t-ZrO2 (001) slab in vacuum (P42/nmc, 6 cation layers), orientation given for a 3.6 × 3.6 × 5.2 Å bulk cell, each surface carrying 2 adsorbed NH3 per 26 Å² | r2SCAN+rVV10 (remark: not checked against measurements; it may have no barrier to the lower form; only metastable) | layer-averaged bond length for cation layer 1 (layer 1 outermost, both faces averaged): 2.088 Å | layer-averaged bond length for cation layer 2 (layer 1 outermost, both faces averaged): 2.105 Å | layer-averaged bond length for cation layer 3 (layer 1 outermost, both faces averaged): 2.132 Å
t-Hf0.5Zr0.5O2 (112) slab in vacuum (P42/nmc, 8 cation layers), indexed with a = 3.6 Å, b = 3.6 Å, c = 5.2 Å, alternating Hf/Zr planes, (2×1) surface cell, unpassivated | r2SCAN+rVV10 (remark: not checked against measurements; it may have no barrier to the lower form; only metastable) | layer-averaged bond length for cation layer 1 (layer 1 outermost, both faces averaged): 2.086 Å | layer-averaged bond length for cation layer 2 (layer 1 outermost, both faces averaged): 2.117 Å | layer-averaged bond length for cation layer 3 (layer 1 outermost, both faces averaged): 2.167 Å | layer-averaged bond length for cation layer 4 (layer 1 outermost, both faces averaged): 2.144 Å
free-standing (001) slab of polar orthorhombic (Pca21) HfO2 with 6 cation layers, polar axis c, with 2 × (OH⁻ added on the positive face and H⁺ added on the negative face) per 26 Å² cell, faces named by its polarization as cut | r2SCAN+rVV10 (remark: not checked against measurements; the film left that phase as it relaxed, and what it became depends on the search) | bond length averaged over cation layer 1 counting inward from the face toward which the polarization points: 2.105 Å | bond length averaged over cation layer 2 counting inward from the face toward which the polarization points: 2.124 Å | bond length averaged over cation layer 3 counting inward from the face toward which the polarization points: 2.124 Å | bond length averaged over cation layer 4 counting inward from the face toward which the polarization points: 2.124 Å | bond length averaged over cation layer 5 counting inward from the face toward which the polarization points: 2.124 Å | bond length averaged over cation layer 6 counting inward from the face toward which the polarization points: 2.105 Å